* MnAlSi in P4/nmm: DFT-PBEsol total magnetic moment per atom 0.54 μ_B/atom
* tetragonal YCuSi in No. 129, pressure: 3 GPa: TPSS theoretical band-gap energy 0.00 eV
* monoclinic Pt2Ge2TeSe in No. 4, ε_[010] = -2%, uniaxial: hybrid DFT (HSE06) V/N 19.2 Å3/atom
* cubic MnAl in No. 221: r2SCAN-L N(E) within ~0.2 eV of E_F 0.997 states/eV per atom, average Fermi velocity 2.699 10⁵ m/s, spin polarization near E_F -78.35 %, maximum site-projected spin moment 1.992 μ_B [observed: MnAl (τ, P4/mmm): ordered moment 1.94 μB (for Mn)]
* orthorhombic TaVO5 in No. 26, +4.5% (001) biaxial strain: DFT-PBEsol (remark: doubtful) directional harmonic mean hole mass ⟨1/m_h*⟩⁻¹ 5.147 mₑ
* tetragonal RhNi2Cu2Al5 in No. 99, -0.5% (001) biaxial strain: r2SCAN+SOC V/N 12.5 Å3/atom
* rhombohedral PdSnF6 in No. 166: DFT-PBEsol (remark: doubtful) average ε_∞ 4.932, long-wavelength index of refraction (isotropic average) 2.221
* rhombohedral La2Pt in No. 166: vdW-DF3-opt1 theoretical band-gap energy 0.00 eV
* Cs2KV2F9 in P63/mmc: PBE+U theoretical E_CBM − E_VBM over the mesh k-points only (may exceed the true E_g, taken as 0 if below 0.1 eV) 2.25 eV
* orthorhombic Ba2WO5 in No. 62, +1.5% (001) biaxial strain: DFT-PBEsol energy relative to the unstrained structure 2.768 meV atom⁻¹, average in-plane stress (tensile positive) 2.099 GPa
* hexagonal NiWP2 in No. 194: PET-OMat-S (machine-learned potential) ΔE_f -0.45 eV per atom
* orthorhombic Hf3ZrO8 in No. 38: G0W0+BSE n_BSE(589 nm) 2.219